At the r2SCAN on HSE06 geometries level, an Os_Ti center in rutile TiO2 [P42/mnm, No. 136] (charge +3, spin 1/2, about D2h symmetry, nucleus: Ti with 6 O at 1.91 to 2.09 Å, 3.64 Å from the atom with the most spin, mean of 4 alike) (remark: hardly checked against measurements for such a metal; in a test radical the isotropic part was over 25% off the all-electron value) shows an isotropic ⁴⁷Ti hyperfine coupling a of -3.44 MHz and an axial ⁴⁷Ti hyperfine coupling b (A∥ = a + 2b) of -0.43 MHz.